Computed values

formula & symmetry & theory & result \\
\hline
Ba$_{6}$Pd$_{2}$Ag & P$\bar{3}$1m, trigonal & isotropic Eliashberg theory in r2SCAN & superconducting critical temperature T$_{c}$ (isotropic Migdal–Eliashberg, r2SCAN, with any spin–orbit coupling correction) 0.0 K \\
Mg$_{4}$CoNi$_{2}$C$_{5}$ (012) surface & P$\bar{1}$, triclinic & r2SCAN+rVV10 & E$_{surf}$ 1.32 J/m^2 \\
YNi$_{2}$Si$_{2}$ & I4/mmm, tetragonal & r2SCAN+rVV10 & shear modulus μ 80 GPa; tensile modulus 204 GPa \\
Pd$_{25}$Ge$_{9}$ (10$\bar{1}$0) surface & P$\bar{3}$, trigonal & r2SCAN+rVV10 & E$_{surf}$ 1.69 J/m^2 \\
InAl2N3 & Cmc21 & hybrid DFT (HSE06) & calculated E$_{g}$^dir 3.51 eV; calculated band gap with SOC 3.50 eV \\
Zr$_{2}$Fe$_{3}$Ge & P6$_{3}$/mmc, hexagonal & DFT (r2SCAN) & calculated bandgap energy 0.00 eV \\
La$_{3}$InO$_{6}$ & Cmc2$_{1}$, orthorhombic & DFT (r2SCAN) & average volume per atom 16.4 A^3/atom \\
brownmillerite Sr$_{2}$In$_{2}$O$_{5}$ & - & DFT (r2SCAN) & magnetic moment 0.00 Bohr magnetons per atom \\